{"compound": "ABC-type thermal ALD of Ru on Ru(0001) (A = Ru(CO)5, B = O2, C = CH3OH)", "system": "doses: 10 Pa for 2 s then 100 Pa for 10 s then 100 Pa for 10 s, with 5 s purges", "method": "a mean-field microkinetic model on r²SCAN+rVV10//rev-vdW-DF2 (worse than guessing on published processes)", "remark": "this model missed its lab check; the model has no sink for the precursor's carbon, so any that stays limits growth; unlimited, CVD-like growth from an endless supply of gas, with solid C favoured", "net growth per cycle of ruthenium at a deposition temperature of 200 °C [atoms/nm²]": 100, "net growth per cycle of ruthenium at a deposition temperature of 300 °C [atoms/nm²]": 22000}